{"formula": "AuInCl₆", "sg": "C2", "xc": "r2SCAN+rVV10", "magnetic moment per atom [μB/atom]": 0.00}
{"formula": "MgNi₃B", "sg": "Pm3̄m", "xc": "r2SCAN", "magnetic moment per atom [μB/atom]": 0.11}
{"formula": "ScCu4Al6Si2H", "sg": "Imm2", "xc": "r2SCAN", "magnetic moment per atom [μB/atom]": 0.00}
{"formula": "Ni3RhGa3Ge", "sg": "R3", "xc": "PBEsol", "magnetic moment per atom [μB/atom]": 0.00}